{"formula": "TiN (110)–ML WSe2 interface", "xc": "r2SCAN+rVV10", "work of separation without relaxation [J m⁻²]": 1.06, "equilibrium interlayer distance deq [angstrom]": 2.54, "contact work function [eV]": 3.08, "sheet-induced vacuum level shift [eV]": 0.841}
{"formula": "Ca3PN (110)/AlF3 (10-14) heterointerface", "xc": "r2SCAN+rVV10 with HSE06 band edges", "valence-band edge of the film above that of the substrate [eV]": 8.11, "conduction-band edge of the film above that of the substrate [eV]": -1.02}
{"formula": "Ta3B2 (100)/SnO2 (100) interface, lattice match 2", "xc": "r2SCAN+rVV10 with HSE06 band edges", "remark": "this method failed a lab check: a barrier's change between two metals on one substrate", "Schottky barrier height for electrons [eV]": -0.218, "Schottky barrier height for holes [eV]": 3.07}
{"formula": "MgBe2N2", "sg": "P-3m1, #164", "xc": "r2SCAN+rVV10", "volumetric mass density [g cm⁻³]": 3.09, "decomposition energy (negative if stable) [meV/atom]": -100, "cohesive energy per atom [eV/atom]": 5.09}
{"formula": "CaCN2 (01-12)/InGaZnO4 (11-20) heterointerface", "xc": "r2SCAN+rVV10 with HSE06 band edges", "valence-band edge of the film above that of the substrate [eV]": 1.15, "conduction-band edge of the film above that of the substrate [eV]": 3.02}
{"formula": "PbZrO3 (001) on PbS (100)", "xc": "r2SCAN+rVV10", "work per unit area to separate the interface into two free surfaces [J m⁻²]": 1.28, "shortest nearest-neighbor distance across the interface [angstrom]": 2.59, "interface dipole potential step ΔV [eV]": -0.415}
{"formula": "Fd-3m Mg2GeO4(110) on Pmc21 ScAlN2(010) [wurtzite (10-10)], fit 2", "xc": "r2SCAN+rVV10", "work per unit area to separate the interface into two free surfaces [J m⁻²]": 1.94, "shortest nearest-neighbor distance across the interface [angstrom]": 1.95, "interface dipole potential step ΔV [eV]": 0.303}
{"formula": "IrO2 (100) on YTaO4 (001)", "xc": "r2SCAN+rVV10", "remark": "this method failed a lab check: work of separation", "work per unit area to separate the interface into two free surfaces [J m⁻²]": 2.64}